{"formula": "C₆H₃Cl₃", "sg": "C2/c", "case": "biaxial ε_∥ = -2.4%, (001) plane", "xc": "HSE06+D3", "calculated band gap [eV]": 4.8}
{"formula": "HgZn₄S₂Te₃", "sg": "R3m", "xc": "PBE0", "calculated band gap [eV]": 0.9}
{"formula": "wurtz-stannite Ag₂HgGeS₄", "xc": "hybrid DFT (HSE06)", "calculated band gap [eV]": 1.4}
{"formula": "Mn₄NiIn₅", "sg": "P4/mmm", "xc": "DFT (PBEsol)", "calculated band gap [eV]": 0.0}
{"formula": "La₂TaPt₄Si₃", "sg": "P-4m2", "xc": "vdW-DF3-opt2", "calculated band gap [eV]": 0.0}
{"formula": "Nb8Re", "sg": "I4/mmm", "case": "at 16 GPa", "xc": "hybrid DFT (HSE06)", "calculated band gap [eV]": 0.0}
{"formula": "PbMgSe2", "sg": "Pmmn", "xc": "hybrid DFT (HSE06)", "calculated band gap [eV]": 1.5}
{"formula": "Pt₄Mn₃Fe", "sg": "I4/mmm", "xc": "DFT (r2SCAN)", "remark": "not the ground state", "calculated band gap [eV]": 0.0}
{"formula": "NaCaYF₆", "sg": "P3", "xc": "DD-r2SCANH", "calculated band gap [eV]": 12.8}
{"formula": "AgAuGa₂Se₄", "sg": "Fmm2", "xc": "hybrid DFT (HSE06)", "calculated band gap [eV]": 0.5}
{"formula": "SnZnSSe", "sg": "P3m1", "case": "+3% biaxial strain in the (0001) plane", "xc": "rev-vdW-DF2", "calculated band gap [eV]": 0.4}
{"formula": "Mg₄CdHgBe₂Se₈", "sg": "Pm", "xc": "DFT (PBEsol)", "calculated band gap [eV]": 1.1}
{"formula": "HfNi₄Zn₂Ge", "sg": "P4/mmm", "xc": "PBEsol+DMFT", "calculated band gap [eV]": 0.0}
{"formula": "ordered RbTe₀.₇₅Se₀.₂₅", "sg": "Pm", "xc": "hybrid DFT (HSE06)", "calculated band gap [eV]": 1.7}
{"formula": "La₂YMn₄Sn₄", "sg": "Immm", "case": "pressurized to 2 GPa", "xc": "hybrid DFT (HSE06)", "remark": "not the ground state", "calculated band gap [eV]": 0.0}
{"formula": "Fe5Ni6Al", "sg": "Immm", "xc": "hybrid DFT (HSE06)", "calculated band gap [eV]": 0.0}